An Ag substitutional on Si (Ag_Si) in β-silicon nitride (charge -1, spin 1, about Cs symmetry, nucleus: Si with 4 N at 1.67 to 1.74 Å, 3.2 Å from the atom with the most spin) was studied in PBEsol on HSE06 geometries (remark: the isotropic part lacks core polarization), where its A_iso(²⁹Si) equals 3.53 MHz and its ²⁹Si anisotropic HFCC A_aniso (A∥ = A_iso + 2A_aniso) equals -0.88 MHz.
Within DFT-HSE06, Al on Si's site next to Sc on Si's site in 4H-SiC [P63mc] (4H polytype, charge -1, spin 1/2, on the hexagonal site of Si and the quasi-cubic site of Si, about Cs symmetry, nucleus: Si with 4 C at 1.85 to 1.91 Å, 3.36 Å from the atom with the most spin, mean of 2 alike) (remark: the isotropic part lacks core polarization) is found to have an A_iso(²⁹Si) of 1.35 MHz and a ²⁹Si anisotropic HFCC A_aniso (A∥ = A_iso + 2A_aniso) of -0.39 MHz.
Au on Si's site next to interstitial Fe in diamond cubic Si [Fd-3m] (charge 0, spin 3/2, about Cs symmetry, nucleus: Si with 3 Si at 2.34 to 2.39 Å, 1 Au at 2.47 Å and 1 Fe at 2.57 Å, 2.57 Å from the atom with the most spin, mean of 2 alike) was studied in DFT-HSE06 (remark: the isotropic part lacks core polarization), where its A_iso(²⁹Si) equals 9.53 MHz and its ²⁹Si anisotropic HFCC A_aniso (A∥ = A_iso + 2A_aniso) equals 3.14 MHz.